Calculated properties

compound  system  functional  remark  result
TiN(111), with a full layer of O in the places of the next N, and H on one O in three  reaction Ru(tmm)(CO)3 → Ru(tmm)(CO)2* + CO (Ru(tmm)(CO)3 = tricarbonyl(trimethylenemethane)ruthenium) at a full inhibitor layer of 3-hexyne (bound by hexyne + H* → C6H11*; 3.1 per nm²), less one molecule per cell,, 1.62 nm² cell, gas at 10 Pa  transition-state theory on optB88-vdW//r2SCAN+rVV10  not checked against measurements; a spectator ligand has slipped on or left its metal; from a constrained structure, not a true saddle; the true top may be higher; with estimated vibrations  log10 of the net rate per site in s⁻¹, ignoring competing reactions (150 °C) -28.7; log10 of the net rate per site in s⁻¹, ignoring competing reactions (250 °C) -23.2; log10 of the net rate per site in s⁻¹, ignoring competing reactions (350 °C) -19.5
clean (110) facet of Cu  reaction Ru(tmm)(CO)3 → Ru(CO)3* + tmm* (Ru(tmm)(CO)3 = tricarbonyl(trimethylenemethane)ruthenium), surface cell area 1.08 nm², p = 10 Pa  transition-state theory on optB88-vdW//r2SCAN+rVV10  r2SCAN+rVV10 missed its lab check on sticking probabilities; a higher saddle may lie on the way; crowded by its periodic images; the adsorbed molecule has a nearly broken bond; the product can fall back, so it assumes a further step that takes 1 s  log10 of the net rate per site in s⁻¹, ignoring competing reactions (150 °C) 4.1; log10 of the net rate per site in s⁻¹, ignoring competing reactions (250 °C) 3.8; log10 of the net rate per site in s⁻¹, ignoring competing reactions (350 °C) 3.4; log10 of the net rate per site in s⁻¹, ignoring competing reactions (450 °C) 2.8
adsorbate-free amorphous HfO2  reaction HfCp(NMe2)3 → Hf(C5H5)(NMe2)2* + NMe2* (HfCp(NMe2)3 = (cyclopentadienyl)tris(dimethylamido)hafnium), surface cell area 1.19 nm², p = 10 Pa  transition-state theory on ωB97M-V//r2SCAN+rVV10  r2SCAN+rVV10 missed its lab check on sticking probabilities; crowded by its periodic images; one patch of a glass that a learned potential made  log10 of the net rate per site in s⁻¹, ignoring competing reactions (150 °C) 4.1; log10 of the net rate per site in s⁻¹, ignoring competing reactions (250 °C) 4.1; log10 of the net rate per site in s⁻¹, ignoring competing reactions (350 °C) 4.0; log10 of the net rate per site in s⁻¹, ignoring competing reactions (450 °C) 4.0
amorphous Al2O3 with 7.2 OH/nm²  reaction O-H* + MoO2Cl2 → O-MoO2Cl* + HCl at a full inhibitor layer of (dimethylamino)dimethyl(octyl)silane (bound by SiMe2(nOct)(NMe2) + H* → SiC10H23* + C2H7N; 2.7 per nm²), less one molecule per cell,, surface cell area 1.11 nm², p = 10 Pa  transition-state theory on r2SCAN+rVV10  not checked against measurements; from a constrained structure, not a true saddle; one patch of a glass that a learned potential made; the separated products may be too high; the slab has a lower form; the top may be a constrained point on the way into the layer; with estimated vibrations  log10 of the net rate per site in s⁻¹, ignoring competing reactions (250 °C) 1.8; log10 of the net rate per site in s⁻¹, ignoring competing reactions (400 °C) 1.2; log10 of the net rate per site in s⁻¹, ignoring competing reactions (550 °C) 0.6
clean (110) facet of W  reaction C2H3O2* → C2H3O* + O* at a full inhibitor layer of acetic acid (bound by AcOH → C2H3O2* + ½ H2; 7.4 per nm²), supercell area of 1.48 nm²  transition-state theory on r2SCAN+rVV10  this method missed its lab check on layers' densities and losses; faster ways of decomposing weren't searched; the loss may only thin the layer; the product can fall back, so it assumes a further step that takes 1 s; the products may lie far above their lowest places; with estimated vibrations  log10 of the net rate per site in s⁻¹, ignoring competing reactions (150 °C) -22.9; log10 of the net rate per site in s⁻¹, ignoring competing reactions (250 °C) -18.5; log10 of the net rate per site in s⁻¹, ignoring competing reactions (350 °C) -15.6; log10 of the net rate per site in s⁻¹, ignoring competing reactions (450 °C) -13.5
methylated amorphous SiO2 (a model of SiOCH), with 2.8 Si-CH3 and 1.4 OH per nm², carrying the product of O-H* + CoCp(CO)2 → O-Co(CO)2* + CpH  reaction Co(CO)2* + H2 → CoH(CO)2* + H* (with that H on an atom that held the fragment), surface cell area 1.45 nm², p = 10 Pa  transition-state theory on optB88-vdW//r2SCAN+rVV10  not checked against measurements; a structure isn't fully relaxed; one patch of a glass that a learned potential made; the product can fall back, so it assumes a further step that takes 1 s; the slab may have a lower form; with estimated vibrations  log10 of the net rate per site in s⁻¹, ignoring competing reactions (150 °C) -10.5; log10 of the net rate per site in s⁻¹, ignoring competing reactions (250 °C) -10.6; log10 of the net rate per site in s⁻¹, ignoring competing reactions (350 °C) -10.7; log10 of the net rate per site in s⁻¹, ignoring competing reactions (450 °C) -10.8
bare Ru(0001)  reaction [C8H17S]* + HfCp(NMe2)3 → NMe2* + [C8H17S]Hf(C5H5)(NMe2)2 (HfCp(NMe2)3 = (cyclopentadienyl)tris(dimethylamido)hafnium) at a full inhibitor layer of 1-octanethiol (bound by OctSH → C8H17S* + ½ H2; 5.7 per nm²), 1.57 nm² cell, gas at 10 Pa  transition-state theory on optB88-vdW//r2SCAN+rVV10  not checked against measurements; from a constrained structure, not a true saddle; the final products' energy is unknown; with estimated vibrations  log10 of the net rate per site in s⁻¹, ignoring competing reactions (150 °C) -121.2; log10 of the net rate per site in s⁻¹, ignoring competing reactions (250 °C) -99.3; log10 of the net rate per site in s⁻¹, ignoring competing reactions (350 °C) -84.5